DFT results

r²SCAN run on Zr5Ir3Si (P63/mcm), (11-22) surface, another cut finished: surface energy = 1.6 J/m2
r²SCAN run on monoclinic Cs2ZnO2 (P2_1/c) finished: net moment = 0.0 μB/atom
r²SCAN run on ScMo3 (Pm-3n), (310) surface finished: surface energy = 2.3 J/m2
r²SCAN+rVV10 run on rhombohedral calcium diiodide (CaI2) (R-3m) finished: density = 4.02 g/cm³, energy above competing phases = -702 meV/atom, cohesive energy = 3.55 eV/atom; vs expt.: CaI2 (P-3m1): cohesive energy 227.5 kcal/mol (298 K); CaI2 (hexagonal, P-3m1): density 3.96 g/cm³
r²SCAN+rVV10 run on Li4Re4O7SeF16 (Pm) finished: volume = 13 Å³/atom
r²SCAN run on CaUO4 (R-3m), no spin finished: density = 7.44 g/cm³, cohesive energy = 6.63 eV/atom; vs expt.: CaUO4 (R-3m): density 7.45 g/cm³
BEEF-vdW run on rhombohedral SmPdCu4 (R3m), H_i (remark: 4f moments left out) finished: binding energy of one added H atom = -0.17 eV, volume that one added H atom takes up = 2.6 Å³, change of the cell's net moment with one H atom added = 0.00 μB
r²SCAN run on monoclinic CrVO5 (C2) finished: volume = 13 Å³/atom